Computed values

a free-standing (011) film of 5 cation layers cut from polar orthorhombic (Pca21) ZrO2, polar axis c, bare; r²SCAN+rVV10 (remark: not checked against measurements; it may have no barrier to the lower form; only metastable); ⟨q_Bader⟩ of cations in cation layer 1 (numbered from the surface that P points to): 2.59 e; ⟨q_Bader⟩ of cations in cation layer 2 (numbered from the surface that P points to): 2.67 e; ⟨q_Bader⟩ of cations in cation layer 3 (numbered from the surface that P points to): 2.66 e; ⟨q_Bader⟩ of cations in cation layer 4 (numbered from the surface that P points to): 2.66 e; ⟨q_Bader⟩ of cations in cation layer 5 (numbered from the surface that P points to): 2.62 e
isolated slab with 6 metal-atom layers built from bulk P42/nmc HfO₂ in the (110) orientation, Miller indices referred to a 3.6 × 3.6 × 5.2 Å cell, 1×2 surface cell, clean surfaces, symmetry-constrained; r²SCAN+rVV10 (remark: not checked against measurements; keeps its phase only while its symmetry is held); cation Bader charge averaged over cation layer 1 on both sides (layer 1 = outermost): 2.58 e; cation Bader charge averaged over cation layer 2 on both sides (layer 1 = outermost): 2.65 e; cation Bader charge averaged over cation layer 3 on both sides (layer 1 = outermost): 2.67 e
isolated slab with 3 metal-atom layers built from bulk P42/nmc Hf₀.₅Zr₀.₅O₂ in the (101) orientation, indexed using lattice parameters 3.6, 3.6 and 5.2 Å, Hf planes alternating with Zr planes, 4 exchange(s) of type O → 2 F per 45 Å² on each of the two surfaces; r²SCAN+rVV10 (remark: not checked against measurements; the film left that phase as it relaxed, and what it became depends on the search; the phase may yet survive in DFT); mean cation q_Bader (cation layer 1 from the higher-E_vac face): 2.74 e; mean cation q_Bader (cation layer 2 from the higher-E_vac face): 2.67 e; mean cation q_Bader (cation layer 3 from the higher-E_vac face): 2.75 e